Computed values

TiTa2Ru4Al(110) [P4/mmm], 8.7 Å thick film by r2SCAN => DOS within ~0.2 eV of EF 0.511 states/eV per atom
MnFeAl [I4mm] by PBEsol => DOS within ~0.2 eV of EF 0.987 states/eV per atom, mean carrier speed at the Fermi energy 1.524 10⁵ m/s, spin polarization near EF 28.73 %, GH 95.80 GPa, Hill-averaged Young's modulus 246.4 GPa, single-crystal elastic constant C11 428.7 GPa
CrPd2Au6(001) [C2/m], 12.1 Å thick film by PBEsol (remark: not the ground state) => DOS within ~0.2 eV of EF 0.546 states/eV per atom, spin polarization near EF 39.46 %, largest on-site spin moment 3.369 μB
YPdGe2 [P21/m] by r2SCAN => DOS within ~0.2 eV of EF 0.307 states/eV per atom
Hf3TaNi2(110) [Fmm2], 6.6 Å thick film by HSE06 => DOS within ~0.2 eV of EF 0.728 states/eV per atom
LaSnSe(100) [P4/nmm], 16.7 Å thick film by r²SCAN+SOC (remark: doubtful) => DOS within ~0.2 eV of EF 0.419 states/eV per atom
MgGa2(110) [I4/mmm], 10.7 Å thick film by HSE06 => DOS within ~0.2 eV of EF 0.363 states/eV per atom
La2CuZnSi2(11-20) [P-6m2], 6.2 Å thick film by r2SCAN => DOS within ~0.2 eV of EF 0.582 states/eV per atom
SrLaZn2Si2(11-20) [P-3m1], 10.5 Å thick film by HSE06 => DOS within ~0.2 eV of EF 0.401 states/eV per atom
YNiIn2 [Cmcm], (001) surface, 3.6 Å film by PBEsol => DOS within ~0.2 eV of EF 1.192 states/eV per atom
orthorhombic PtSi [Pnma], (001) surface, 11.8 Å film by r2SCAN => DOS within ~0.2 eV of EF 0.261 states/eV per atom
Ru4Ni(010) [Immm], 5.5 Å thick film by r²SCAN+rVV10 => DOS within ~0.2 eV of EF 1.578 states/eV per atom
Pd3CuIn2 [P4/mmm], (110) surface, 9.2 Å film by HSE12s => DOS within ~0.2 eV of EF 0.366 states/eV per atom
Pt4NiGa(100) [Cmmm], 7.8 Å thick film by PBEsol+SOC => DOS within ~0.2 eV of EF 1.035 states/eV per atom, largest on-site spin moment 0.429 μB, magnitude of the largest atomic orbital magnetic moment 0.043 μB
Ta2AgF12 [P-1], 2D slab, 1 layer thick by HSE12s => DOS within ~0.2 eV of EF 0.375 states/eV per atom
Mg2Ga [P-62m] by r2SCAN => DOS within ~0.2 eV of EF 0.292 states/eV per atom
CrMn2Si [Fm-3m] by HSE06 => DOS within ~0.2 eV of EF 0.205 states/eV per atom, mean carrier speed at the Fermi energy 2.031 10⁵ m/s
InBiO2(10-10) [R-3m], 8.7 Å thick film by r2SCAN => DOS within ~0.2 eV of EF 0.185 states/eV per atom
BaAu2GaGe(100) [P4/nmm], 9.2 Å thick film by vdW-DF3-opt2 => DOS within ~0.2 eV of EF 0.585 states/eV per atom
Mg6RhBi2(10-10) [P-62m], 14.0 Å thick film by optB88-vdW => DOS within ~0.2 eV of EF 0.235 states/eV per atom
WPt3(100) [Pmmn], 4.5 Å thick film by r2SCAN => DOS within ~0.2 eV of EF 0.705 states/eV per atom
BaCd(110) [Pm-3m], 14.7 Å thick film by LDA => DOS within ~0.2 eV of EF 0.858 states/eV per atom
Ru4FeGa5(110) [P4/mmm], 6.3 Å thick film by HSEsol => DOS within ~0.2 eV of EF 0.369 states/eV per atom, spin polarization near EF -27.03 %, largest on-site spin moment 3.146 μB
V8Sn(101) [I4/mmm], 5.8 Å thick film by HSE06 => DOS within ~0.2 eV of EF 0.730 states/eV per atom